According to optB88-vdW, CsLu₂F₇ [Cmmm, no. 65] has an atomic volume of 17.1 Å3/atom.
At the HSE06 level, Zn4Si [I4/m] shows an atomic volume of 15.2 Å3/atom.